- clean Ru(0001), reaction Al(iBu)3 → C12H26Al* + H* (by C-H scission; Al(iBu)3 = triisobutylaluminium) at a full inhibitor layer of butanethiol (bound by BuSH → C4H9S* + ½ H2; 5.7 per nm²), less one molecule per cell,, surface cell area 1.57 nm², p = 10 Pa: transition-state theory on r2SCAN+rVV10 (remark: not checked against measurements; an unconfirmed saddle; with estimated vibrations) Arrhenius activation energy of the reaction from the adsorbed state at 250 °C 0.64 eV, log₁₀ of the Arrhenius prefactor for the surface reaction starting from the adsorbed state, in s⁻¹, at 250 °C 13.0, log10 of the rate constant from the adsorbed state in s⁻¹ at 250 °C 6.8, base-10 logarithm of the reverse rate coefficient in s⁻¹ at 250 °C 10.9, decadic logarithm of the reaction probability per incident molecule at 250 °C -6.1